With LAK on r2SCAN geometries, we obtain for a Zn atom (bonded to 4 O; 3.25 Å from the defect) at interstitial H (charge -1; as H on metal; nearest metals Zn at 1.6 Å, In at 1.9 Å, Zn at 2.9 Å, In at 3.1 Å and Ga at 3.2 Å) in a-InGaZnO4 (cooling rate 270 K/ps) (remark: such values missed their lab check; a learned potential made the glass; usually not the lowest form at this charge) a ⁶⁷Zn quadrupole coupling constant (C_Q) of 33.3 MHz.